## tmeda adsorbed on Ni-terminated δ-Ni2Si(100) (axes b < a < c), tmeda: tetramethylethylenediamine
optB88-vdW//rev-vdW-DF2 results
remark: the same calculation in rev-vdW-DF2 missed its lab check on binding energies
adsorption free energy in the harmonic approximation at 200 °C and 10 Pa: -0.97 eV
adsorption free energy in the harmonic approximation at 300 °C and 10 Pa: -0.66 eV
adsorption free energy in the harmonic approximation at 400 °C and 10 Pa: -0.36 eV

## cleavage of fluorine from surface-bound SiFCH3, with SiCH3 and F both staying adsorbed, on Mo3Si(110) terminated by silicon
harmonic transition-state theory on RPBE//rev-vdW-DF2 results
log10 of the forward rate constant in s⁻¹ at 200 °C: 7.3
log10 of the forward rate constant in s⁻¹ at 300 °C: 8.2
log10 of the forward rate constant in s⁻¹ at 400 °C: 8.8
log10 k_b (s⁻¹ per site, unit coverages) at 300 °C: 6.8

## the reaction SiH3OC(CH3)(CHC(CH3)(O))* → acac* + SiH3* on Ru/Si-terminated CsCl-type RuSi(110), acac: acetylacetonate
harmonic transition-state theory on rev-vdW-DF2 results
remark: this method missed its lab check on barriers; a lower, chelated state may have been missed; it probably has a faster way to split
log10 of the forward rate constant in s⁻¹ at 200 °C: 4.3
log10 of the forward rate constant in s⁻¹ at 300 °C: 5.9
log10 of the forward rate constant in s⁻¹ at 400 °C: 7.0

## amorphous In-Ga-Zn oxide (In:Ga:Zn = 1:3:6), O atom (bonded to 1 Ga and 2 Zn; 3.81 Å from the defect) at an O vacancy (charge 0; the missing O was bonded to 1 In, 1 Ga and 2 Zn; nearest metals Ga at 1.7 Å, Zn at 1.7 Å, Zn at 1.9 Å, In at 2.8 Å and Ga at 3.5 Å)
r2SCAN results
remark: such values missed their lab check; a learned potential made the glass
¹⁷O quadrupolar coupling constant C_Q: 5.56 MHz
EFG asymmetry parameter η: 0.29

## monoclinic (P21/c) Hf0.5Zr0.5O2 with Yb on 18.8% of the cation sites and compensating vacancies on 4.69% of the O sites, stress-free, one quasi-random Hf13Zr13Yb6O61 cell
r2SCAN+rVV10 results
remark: the monoclinic phase is strongly distorted
effective coordination number (ECN) of Yb: 6.5
mean bond length around Yb: 2.246 Å
effective coordination number (ECN) of Hf: 6.3
mean bond length around Hf: 2.113 Å
effective coordination number (ECN) of Zr: 6.4
mean bond length around Zr: 2.132 Å

## wurtzite-structure AlN with 6.25% cation-site occupancy by hafnium and 2.08% charge-compensating metal-site vacancies, fully relaxed, single Al44Hf3N48 SQS, single domain
r2SCAN+rVV10 results
remark: not checked against measurements
elastic tensor component C11: 370 GPa
elastic tensor component C12: 140 GPa
elastic tensor component C13: 110 GPa
elastic tensor component C33: 327 GPa
elastic tensor component C44: 111 GPa

## dimolybdenum nitride (Mo2N) (I4_1/amd), freestanding nanowire (growth direction [100], diameter 0.57 nm), 9 atoms per unit cell, composition Mo6N3
PBEsol on rescaled r2SCAN geometries results
remark: not checked against measurements; partly reconstructed from the ideal cut
energy ΔE above the bulk crystalline phase (T = 0 K): 1.314 eV per atom
effective surface energy γ_eff at 0 K (excess energy per nominal area): 2.53 J/m2

## initially bare amorphous HfO2, after adsorbing 7.5 HF per nm², 1.20 nm² cell
r2SCAN+rVV10 results
remark: a rebuilt layer, which a real surface needn't reach; from a provisional projection; one patch of a glass that a learned potential made
avg. ICOHP(O–Hf) before modification (intact back bonds, lifted surface O bound to 2 added H): -6.13 eV
mean ICOHP of unbroken O–Hf backbonds after surface modification (lifted surface O bound to 2 added H): -3.22 eV

## one Al atom on free-standing monolayer 1H-WS2 with two neighbouring empty S columns, where it lands
r2SCAN+rVV10 results
Bader partial charge of aluminum: 1.11 e
Hirshfeld atomic spin moment, Al: 0.64 Bohr magnetons
total spin moment M_tot: 1 Bohr magnetons
nearest-neighbour Al–W distance: 2.60 Å

## titanium monosilicide (TiSi) (Pnma), F_i diffusion, HF/H2 atmosphere with 1 bar of each gas, along the fastest direction [010], extrapolated from the dilute regime assuming no compound forms
RPBE + harmonic transition-state theory on rescaled r2SCAN geometries and vibrations results
remark: not checked against measurements
log10 permeability in atoms/(m·s) at 100 °C: -27.1
log10 permeability in atoms/(m·s) at 400 °C: -7.3
log10 permeability in atoms/(m·s) at 800 °C: 2.0

## unimolecular gas-phase decomposition of the rearranged CHFBrI monocation to CHFBr + I⁺
ωB97M-V//ωB97X-D3(BJ) results
remark: not checked against measurements
energy change on dissociation at 0 K: 2.68 eV

## an isolated pair of neutral C and Ba atoms, lowest electronic state found, head-on collision, by centre-of-mass energy
scalar-relativistic CCSD(T) results
remark: not checked against measurements
r_min at 1000 eV: 0.4406 Å
r_min at 3000 eV: 0.2795 Å

## the reaction HCOOH* → HCO* + OH* on Ru(10-15) precovered with 0.6 cymene per nm², 1.69 nm² cell, cymene: p-cymene
optB88-vdW//rev-vdW-DF2 results
remark: the same calculation in rev-vdW-DF2 missed its lab check on clean surfaces' barriers; an adsorbed state may be short-lived; the search may have missed a lower arrangement of the layer
intrinsic activation energy of the surface step, from the adsorbed reactant: 0.39 eV

## O vacancy near the amorphous Al2O3/amorphous InGaZn4O7 interface, 2.6 Å into the amorphous InGaZn4O7 from interface 2, total charge +1, reaction: H in the O vacancy → the vacancy + H on a nearby anion
HSE06 + transition-state theory with a kT/h prefactor results
remark: one path at one site in one model; not checked against measurements
log10(k_forward [s⁻¹]), ZPE included, at 125 °C: -6.3
log10(k_forward [s⁻¹]), ZPE included, at 400 °C: 1.8

## tetragonal (P42/nmc) Hf0.5Zr0.5O2 with Mg on 3.12% of the cation sites and compensating vacancies on 1.56% of the O sites, clamped to the polar phase's (001) plane at -2% biaxial strain, in its own lowest orientation, one quasi-random Zr16Hf15MgO63 cell
HSE06 on r2SCAN+rVV10 geometries results
remark: not checked against measurements
shift of the highest occupied level from its position in the polar Pca2_1 film, using anion alignment: -0.08 eV
conduction band edge relative to that of the polar Pca21 film, with levels aligned at the anions: 0.31 eV

## Li2Pd3B (P4332), r2SCAN structure
LAK + Boltzmann transport with a constant mean free path results
remark: not checked against measurements
three-axis-averaged transverse orbital Δρ/ρ(0) at Bℓ = 100 T nm (ℓ the mean free path): 3.2 %
three-axis-averaged transverse orbital Δρ/ρ(0) at Bℓ = 1000 T nm (ℓ the mean free path): 110 %
ordinary (orbital) longitudinal magnetoresistance averaged over three axes at a field–mean-free-path product of 100 T nm: 1.2 %
ordinary (orbital) longitudinal magnetoresistance averaged over three axes at a field–mean-free-path product of 1000 T nm: 17 %

## 3-layer stack of GaSe in AbbA CaaC AbbA stacking, stacking written from the bottom layer up, anion sites capitalized
r2SCAN+rVV10 results
remark: not checked against measurements
valence band edge E_v relative to the upper vacuum level (at fractional position 0.11 along the line from Γ to K): -5.581 eV
VBM weight on layer 1 from the bottom: 25 %
VBM weight on layer 2 from the bottom: 50 %
VBM weight on layer 3 from the bottom: 25 %
E_CBM(Γ) − E_vac (top side): -3.752 eV
CBM weight on layer 1 from the bottom: 29 %

## interstitial molecular O2 in amorphous In-Ga-Zn-O with In:Ga:Zn of 2:1:3, at a site beside a void where it rests at charge 0 as a triplet O2 molecule, with O bonded to Zn at 2.32 Å, and O bonded to Zn at 2.35 Å
HSE06 (relaxed in HSE06) results
remark: a learned potential made the glass; not checked against measurements, and a related check on crystals missed; one site in one model; includes a lasting rearrangement of the glass
effective U of the defect: 0.01 eV

## H interstitial in amorphous In-Ga-Zn-O (In:Ga:Zn = 5:1:3), charge +1 (hydroxyl), O–In bond lengths 2.18 and 2.20 Å, O–Zn 2.33 Å, H to next O 1.88 Å
r2SCAN results
remark: a learned potential made the glass; this method's wavenumbers just missed their lab check
O-H stretching vibration wavenumber without anharmonic correction: 3401 cm^-1
length of the O–H bond: 0.983 Å
Bader net charge on hydrogen: 0.60 e

## isolated neutral F–Cd atom pair, lowest potential curve found, separated-atom asymptote set to zero
scalar-relativistic LDA results
remark: not checked against measurements
E_int at R = 0.2 Å: 8056.0 eV
E_int at R = 0.25 Å: 4963.3 eV
E_int at R = 0.3 Å: 3241.1 eV
E_int at R = 0.35 Å: 2234.9 eV
E_int at R = 0.4 Å: 1606.3 eV
E_int at R = 0.45 Å: 1173.3 eV

## isolated neutral Cl–Ir atom pair, lowest-energy electronic state found
scalar-relativistic r2SCAN results
HOMO energy at 0.7 Å: -7.21 eV
HOMO energy at 0.8 Å: -6.01 eV
HOMO energy at 0.9 Å: -5.48 eV
HOMO energy at 1 Å: -5.11 eV
HOMO energy at 1.1 Å: -5.67 eV
HOMO energy at 1.2 Å: -5.41 eV

## loss of one H atom from adsorbed CH2CHCHCH2 to the Ir(111) surface, leaving CH2CHCCH2* and H*
RPBE//rev-vdW-DF2 results
remark: not checked against measurements
reaction energy for separately adsorbed reactants and products: -0.27 eV

## short-circuited thin-film capacitor of (001)-oriented P4mm PbTiO3 contacted by the RuO2 planes of two SrRuO3(001) electrodes, t_FE = 17 cation layers, PbO-terminated, cubic perovskite SrRuO3 strained to the FE lattice, sharp interfaces, single domain
LDA on r2SCAN+rVV10 geometries results
remark: not checked against measurements; a band edge is near the Fermi level in r2SCAN+rVV10, so carriers may spill into the film
out-of-plane internal field E_int in the film (positive if parallel to the polarization): -3.6 MV/cm

## aqueous cleavage of the Si-N bond of Si(OPO(OH)2)(OH)2-NHSiH3 (a cluster model of nitride in phosphoric acid) by F⁻, 3 additional explicit H₂O, etchant at 1 mol L⁻¹, associative reaction path
r2SCAN-D4/SMD//B3LYP-D4 results
remark: this method missed its lab check; the change with temperature is unreliable; ωB97M-V's Si-N barriers are far below those from measured etch rates
log10 of the per-bond transition state theory rate in s⁻¹ at 80 °C in 1 M etchant: 8.2